DFT results

compound & space group & functional & computed bandgap [eV] \\
\hline
monoclinic GaIn$_5$As$_2$Sb$_4$ & Cm & LDA & 0.00 \\